SevenNet-0 (machine-learned potential) predicts that RuPtCoNi5 in P4/mmm has a bulk modulus of 223 GPa.